r2SCAN+rVV10 gives the CsGeI3 (11-20) (R3m)/As2Se3 (010) (P2_1/c) interface a W_sep of 0.18 J/m^2, a closest atomic contact across the interface of 3.54 angstrom and an interface dipole (ID) of -0.02 eV.
r2SCAN+rVV10 predicts that the YSi2 (001) (I4_1/amd)/WC (10-10) (P-6m2) interface has a W_sep of 3.60 J/m^2, a closest atomic contact across the interface of 1.90 angstrom and a contact potential difference Φ(YSi2) − Φ(WC) of -0.90 eV.